DFT results

crystal; space group; system; theory; remark; result
TiZrCrRu; P4mm; -; rev-vdW-DF2; -; "electronic DOS in a window of about ±0.2 eV centered on the Fermi energy 0.941 states/eV per atom; mean carrier speed at the Fermi energy 3.339 10⁵ m/s; spin polarisation in the vicinity of the Fermi level -57.15 %; largest single-site spin moment (m_max) 1.621 Bohr magnetons"
Ga2AlP2Sb; P3m1, No. 156; external pressure of 6 GPa; PBEsol+D3; doubtful: the gap is so narrow that the bands may be crossed or inverted; calculated band gap 0.05 eV
CaSnN2; I-42d, No. 122; -; TASK; -; average electron effective mass 0.34 m_e
SrAuCuSi2; I-4m2, No. 119; under uniaxial strain of -1.6% in the [001] direction; optB88-vdW; -; "electronic DOS in a window of about ±0.2 eV centered on the Fermi energy 0.323 states/eV per atom; strain energy 1.723 meV atom⁻¹; σ (uniaxial, tension positive) -1.800 GPa"
Ba2Ag2SeTeBr2; P4mm, No. 99; -; PET-MAD-S 1.6+D3(BJ) (machine-learned potential); -; "modulus of rigidity (Hill average) 15.55 GPa; VRH Young's modulus 40.53 GPa; C11 57.45 GPa; C12 26.25 GPa; C13 26.61 GPa; C33 40.28 GPa"
PdPbF6; R-3, No. 148; -; PET-MAD-S 1.6+D3(BJ) (machine-learned potential); -; K_0 28 GPa
BeZn4STe4; I-4, No. 82; -; r2SCAN+D3(BJ); -; static ε_r 9.8
Be2ZnHgS4; P-42m, No. 111; (001) in-plane biaxial strain of -0.5%; HSE06; -; calculated band gap 2.96 eV
Y2SSe2; Immm, No. 71; -; HSE12; -; calculated smallest valence-to-conduction band gap at the same k-point 2.686 eV
Cu3SbTeS3; R3m, No. 160; -; HSE06; -; volume 21.5 Å³/atom
NaNiCl3; R-3, No. 148; -; SCAN; -; largest single-site spin moment (m_max) 1.625 Bohr magnetons
Al2NP; P3m1, No. 156; (11-20) in-plane biaxial strain of +1.6%, no out-of-plane cell relaxation; GAM; without LO-TO splitting; highest optical phonon frequency at Γ 599 1/cm